First-principles data

* Si2CGe in P3m1, no. 156, (11-20) surface plane, thickness t = 3.5 Å: DFT (PBE) valence band maximum below the vacuum level 4.50 eV